Calculated properties

With r2SCAN meta-GGA, we obtain for YMgFe$_{2}$ (No. 129) a largest local moment of 2.80 μB, a μ_0M_s of 0.00 T, an unsigned degree of spin polarisation at E$_{F}$ of 0.00 % and a FM stabilisation energy against the most favourable competing order of -15 meV per magnetic atom.
With DFT (PBEsol), we obtain for Mo(N3)3 (Pm-3m) a largest local moment of 0.45 μB, a μ_0M_s of 0.00 T, an unsigned degree of spin polarisation at E$_{F}$ of 0.00 % and a FM stabilisation energy against the most favourable competing order of -30 meV per magnetic atom.
With r2SCAN+rVV10, we obtain for Hf$_{2}$WO$_{7}$ (No. 2) (no spin) a ΔH$_{f}$ of -3.20 eV atom⁻¹.
With r2SCAN+rVV10, we obtain for RhNbF$_{8}$ (No. 15) a theoretical density of 5.13 g/cm^3, an energy relative to competing phases of 69 meV per atom and an E$_{coh}$ per atom of 4.65 eV atom⁻¹.
Calculations on Sc$_{2}$TiSnO$_{6}$ (No. 147) with r2SCAN+rVV10 yield a theoretical density of 4.28 g/cm^3, an energy relative to competing phases of 30 meV per atom and an E$_{coh}$ per atom of 6.62 eV atom⁻¹.
Calculations on Ba$_{2}$MnF$_{7}$ (No. 71) with r2SCAN+U yield a mean atomic volume of 17.8 Å^3/atom.
Calculations on Cu$_{5}$AlO$_{4}$ (No. 166) with r2SCAN meta-GGA yield a mean atomic volume of 11.4 Å^3/atom.
Calculations on InGaSe2 (Pm) with r2SCAN+rVV10 yield a theoretical density of 5.29 g/cm^3, an energy relative to competing phases of 14 meV per atom and an E$_{coh}$ per atom of 3.42 eV atom⁻¹.
With r2SCAN meta-GGA, we obtain for the (101) surface of ZrReSi (Pnma) a surface energy of 2.15 J m-2.
Calculations on FeB$_{3}$ (No. 31) with r2SCAN meta-GGA yield a ΔH$_{f}$ of -0.07 eV atom⁻¹.
Calculations on tin(IV) sulfide (No. 137) with r2SCAN+rVV10 yield a B$_{0}$ of 30 GPa. In the lab, SnS2 (P-3m1) shows a bulk modulus of 27.9 GPa.
Calculations on NiInGe (No. 160) with r2SCAN meta-GGA yield a theoretical density of 8.19 g/cm^3, an energy relative to competing phases of 106 meV per atom, an E$_{coh}$ per atom of 3.73 eV atom⁻¹ and an electronic DOS g(E$_{F}$) of 0.33 per eV per atom.
Calculations on WFe (Cmmm) with r2SCAN meta-GGA yield a magnetic polarization (J = μ_0M) from r2SCAN of 0.00 T.
With r2SCAN meta-GGA, we obtain for Ba2SrFeN3 (P21/m) a largest local moment of 2.05 μB, a μ_0M_s of 0.00 T and a FM stabilisation energy against the most favourable competing order of -14 meV per magnetic atom.
Calculations on UReO$_{6}$ (No. 147) with r2SCAN+rVV10 yield a ΔH$_{f}$ of -2.48 eV atom⁻¹.
Calculations on Zn$_{3}$ZrS$_{5}$ (No. 51) with r2SCAN+rVV10 yield a theoretical density of 4.10 g/cm^3, an energy relative to competing phases of 61 meV per atom and an E$_{coh}$ per atom of 4.12 eV atom⁻¹.